Task: estimate the ωB97X-D3(BJ) result for the protolytic cleavage of a ligand from ScCl₃ by HN(CH₃)₂ yielding Sc(N(CH₃)₂)Cl₂ and HCl in the gas phase.
Answer: distance between the Sc and Cl atoms of the reacting bond in the first reactant 2.27 Å, MBO of the reacting Sc–Cl bond in reactant 1 1.09, Sc partial charge in the first reactant (Hirshfeld scheme) 0.70 e, H–N bond length (reacting bond, second reactant) 1.01 Å and Mayer bond order of the reacting H-N bond in the second reactant 0.98

Task: estimate the ωB97X-D3(BJ) result for the pre-reactive complex for the protonolysis reaction ScCl₃ + H₂O₂ → Sc(OOH)Cl₂ + HCl in the gas phase (multiplicity: singlet).
Answer: r_Sc–Cl (bond cleaved in the reaction) 2.32 Å, MBO of the Sc–Cl bond that breaks in the reaction 0.93, r_H–O (bond cleaved in the reaction) 0.99 Å, MBO of the H–O bond that breaks in the reaction 0.92, Sc–O distance (bond formed in the reaction) 2.18 Å and Mayer bond index of the Sc-O bond that the reaction creates 0.37

Task: estimate the ωB97X-D3(BJ) result for gaseous ScCl2Br⁻ (doublet, anion of: bromodichloroscandium).
Answer: scandium–chlorine distance (centre to ligand) 2.391 Å, interatomic distance d(Sc-Br) 2.550 Å, bond angle ∠(Br–Sc–Cl) 120 deg and angle between two Sc–Cl bonds 120 deg

Q: What does ωB97X-D3(BJ) give for gaseous ScCl3⁻ (doublet, anion of: scandium trichloride)?
A: The scandium–chlorine distance (centre to ligand) is 2.396 Å and the angle between two Sc–Cl bonds is 120 deg.

Q: What does ωB97X-D3(BJ) give for the exchange reaction ScCl₃(g) + Si₂H₆(g) → ScHCl₂(g) + SiH₃SiH₂Cl(g)?
A: The distance between the Sc and Cl atoms of the reacting bond in the first reactant is 2.27 Å, the MBO of the reacting Sc–Cl bond in reactant 1 is 1.09, the Sc partial charge in the first reactant (Hirshfeld scheme) is 0.70 e, the Si–H bond length (reacting bond, second reactant) is 1.49 Å, the Mayer bond order of the reacting Si-H bond in the second reactant is 0.95 and the net atomic charge of the reacting Si in reactant 2 by Hirshfeld partitioning is 0.2 e.

Task: estimate the PBE0-D3(BJ) result for gaseous ScCl2(NH2).
Answer: distance from the central Sc to the ligand Cl atom 2.300 Å, distance from the central Sc to the ligand N atom 1.941 Å, intrinsic atomic orbital charge on the central Sc 1.35 e and Bader charge of the central Sc atom 2.01 e

Q: What does ωB97X-D3(BJ) give for an intermediate of the gas-phase ligand exchange ScCl3 + Al(C2H5)3 → Sc(C2H5)Cl2 + Al(C2H5)2Cl (singlet, with both the old and the new bonds)?
A: The r_Sc–Cl (bond cleaved in the reaction) is 2.41 Å, the MBO of the Sc–Cl bond that breaks in the reaction is 0.69, the r_Al–C (bond cleaved in the reaction) is 2.11 Å, the MBO of the Al–C bond that breaks in the reaction is 0.55, the Sc–C distance (bond formed in the reaction) is 2.28 Å and the Mayer bond index of the Sc-C bond that the reaction creates is 0.56.

Task: estimate the ωB97X-D3(BJ) result for the gas-phase ScCl₃···Si₂H₆ adduct formed prior to ligand exchange to ScHCl₂ and SiH₃SiH₂Cl (multiplicity: singlet).
Answer: r_Sc–Cl (bond cleaved in the reaction) 2.29 Å, MBO of the Sc–Cl bond that breaks in the reaction 1.04, r_Si–H (bond cleaved in the reaction) 1.52 Å, MBO of the Si–H bond that breaks in the reaction 0.69, Sc–H distance (bond formed in the reaction) 2.05 Å and Mayer bond index of the Sc-H bond that the reaction creates 0.25

Task: estimate the PBE0-D3(BJ) result for gaseous ScCl2(NHMe).
Answer: distance from the central Sc to the ligand Cl atom 2.306 Å, distance from the central Sc to the ligand N atom 1.935 Å, intrinsic atomic orbital charge on the central Sc 1.33 e and Bader charge of the central Sc atom 1.99 e